Formula  Space group  System  Method  Remark  Result
orthorhombic Hf3Se  Cmcm, #63  (112) slab  r2SCAN+rVV10  -  surface energy 1.89 J/m2
monoclinic Ni7Sc3Si4  C2/m, #12  -  DFT-r2SCAN  -  magnetic moment 0.00 μB per atom
monoclinic AlHF2  C2/c, #15  -  DFT-HSE06  -  calculated smallest direct gap 7.56 eV
trigonal MgGeTeO6  P-31c, #163  -  DFT-HSE06  -  calculated smallest direct gap 4.88 eV
BaSb2O6  P-31m  (0001) surface  band alignment in G0W0 (on r2SCAN's bands)  about 2.8 eV more on a face of like energy  ionisation potential of the most stable crystal face from one-shot GW 6.34 eV; E_vac − E_CBM (G0W0, most stable face) 0.62 eV
orthorhombic GaMg2CuS4  Pmn2_1, #31  -  NEVPT2  -  E(⁴T_1(F)) of Co²⁺ 0.833 eV; Co²⁺ ⁴A_2 → ⁴T_1(P) transition energy 2.36 eV
monoclinic RuMgLa  C2/m, #12  -  DFT-r2SCAN  -  bulk modulus 50 GPa
hexagonal NbHf4N5  P-6m2, #187  -  DFT-r2SCAN  -  shear modulus G 170 GPa; Young's modulus (Y) 425 GPa
rhombohedral W8Nb  R-3, #148  (2-1-13) slab  DFT-r2SCAN  -  E_vac − E_F 4.76 eV
monoclinic InCdAgPo3  Cm, #8  -  r2SCAN+rVV10  -  heat of formation -0.18 eV atom⁻¹
hexagonal PtBa  P6_3/mmc, #194  -  DFT-PBEsol  -  heat of formation -0.74 eV atom⁻¹
chalcopyrite SnBeP2  -  vanadium-for-tin substitution  r2SCAN, against HSE06's band edges  -  E_C − E_D 1.61 eV; acceptor ionization energy ΔE_A from the valence band edge 0.47 eV; deepest defect level measured from the nearest band edge 0.47 eV